{"formula": "Cd4PdS4", "sg": "P-43m", "xc": "DFT (r2SCAN)", "E_form [eV/atom]": -0.5}
{"formula": "RbAlSiTe4", "sg": "P4/nbm", "xc": "DFT (r2SCAN)", "r2SCAN high-frequency relative permittivity": 5.53}
{"formula": "Mn2TlAsSe", "sg": "I4mm", "xc": "DFT (r2SCAN)", "E_form [eV/atom]": -0.6}
{"formula": "Na2GeO3", "sg": "Cmc21", "xc": "r²SCAN+rVV10", "crystallographic density D_x [g/cm^3]": 3.40, "formation energy ΔE_cp relative to the most competing phases [meV per atom]": -51, "crystal binding energy relative to isolated atoms [eV/atom]": 4.46, "lab value": "density = 3.31 g/cm³ (295 K)"}